First-principles data

- Pt7Ga (space group Fm-3m): r2SCAN meta-GGA formation energy per atom -0.2 eV/atom
- ZnLa2 (space group C2/c): DFT (PBEsol) formation energy per atom -0.1 eV/atom
- ScTi3 (space group Cmcm): PET-OMat-S (machine-learned potential) formation energy per atom 0.1 eV/atom
- SrRu2O6 (space group P-31m): DFT-LDA formation energy per atom -1.8 eV/atom
- Sr6ZrO8 (space group Fm-3m): r2SCAN meta-GGA formation energy per atom -3.2 eV/atom
- HgIn4Sb4S (space group R3m): DFT (PBEsol) formation energy per atom -0.1 eV/atom
- BeCdZn2Se4 (space group R3m): r2SCAN+D3(BJ)-ATM (remark: doubtful: it includes the strain energy of another functional's geometry) formation energy per atom -0.8 eV/atom
- La2ZnGe (space group Fm-3m): mBEEF formation energy per atom -0.6 eV/atom
- SrY2P (space group R-3m): MACE-MPA-0 (machine-learned potential) formation energy per atom -0.7 eV/atom
- BaPtAs2 (space group P2/m): HSE06 hybrid DFT formation energy per atom -1.0 eV/atom
- tilasite (CaMgAsO4F): PBEsol+D3(BJ) (remark: doubtful: it includes the strain energy of another functional's geometry) formation energy per atom -2.6 eV/atom
- RaSrSe2 (space group R-3m): HSE06 hybrid DFT formation energy per atom -2.2 eV/atom
- SrCaHf2O6 (space group Pmc21): r2SCAN+rVV10 (remark: doubtful: it includes the strain energy of another functional's geometry) formation energy per atom -3.7 eV/atom
- SnO2 (space group Pnma): r2SCAN+D3(BJ)-ATM formation energy per atom -1.7 eV/atom [experiment: SnO2 (rutile, P42/mnm): formation enthalpy -138.8 kcal/mol]
- FeSi (space group Pm-3m): RPA@r2SCAN formation energy per atom -0.3 eV/atom [experiment: FeSi (FeSi type, P213): formation enthalpy -19.2 kcal/mol]
- TiTe2 (space group Pbcn): DFT (PBEsol) formation energy per atom -0.6 eV/atom [experiment: TiTe2 (P-3m1): formation enthalpy -50.9 kcal/mol]
- Pd3Mg2In (space group P-3m1): PET-OMAD-S (machine-learned potential) formation energy per atom -0.7 eV/atom
- Al5N4Sb (space group I-4m2): HSE06 hybrid DFT formation energy per atom -1.0 eV/atom
- Te2PtS6 (space group C2/m): r2SCAN meta-GGA (remark: doubtful: it includes the strain energy of another functional's geometry) formation energy per atom -0.1 eV/atom
- Ba2La2InGa3Al4 (space group I4mm): r2SCAN meta-GGA formation energy per atom -0.5 eV/atom
- PbS2 (lead(IV) sulfide) (space group I4/mcm): DFT (PBEsol) formation energy per atom -0.4 eV/atom
- Ti2Al (space group P63/mmc): HSE06 hybrid DFT (remark: doubtful: it includes the strain energy of another functional's geometry) formation energy per atom -0.4 eV/atom
- HfNbMo2N4 (space group P2/m): PET-MAD-S 1.6 (machine-learned potential) formation energy per atom -1.0 eV/atom
- NaInS2 (space group C2): DFT-LDA (remark: doubtful: it includes the strain energy of another functional's geometry) formation energy per atom -0.9 eV/atom
- Pd2AgS3 (space group P-3m1): r2SCAN+SOC formation energy per atom -0.3 eV/atom
- BaMg2AsSb (space group P3m1): PBEsol+D3 formation energy per atom -0.9 eV/atom
- Pd5GeP (space group P4/mmm): SevenNet-0 (machine-learned potential) formation energy per atom -0.5 eV/atom
- Rh2PtCu3 (space group Amm2): r2SCAN meta-GGA formation energy per atom 0.0 eV/atom
- Zr2PdNi3In2 (space group P-4m2): MACE-MPA-0 (machine-learned potential) formation energy per atom -0.5 eV/atom
- AlGa3SiO8 (space group Cm): DFT-LDA (remark: doubtful: it includes the strain energy of another functional's geometry) formation energy per atom -2.7 eV/atom
- Ga3AlSb3As (space group Pm): DFT (PBEsol) formation energy per atom -0.1 eV/atom
- Y2RhPd (space group Fm-3m): LDA+SOC (remark: doubtful: it includes the strain energy of another functional's geometry) formation energy per atom -0.8 eV/atom